Computed values

Task: estimate the rev-vdW-DF2 result for the dissociation of adsorbed TiCl3 into adsorbed TiCl2 and adsorbed Cl on the Si-terminated (021) surface of C49-TiSi2 (indexed with a < c < b) (remark: this method puts whole depositions too far uphill; the surface itself rearranges).
Answer: reaction energy (each species adsorbed separately) -0.18 eV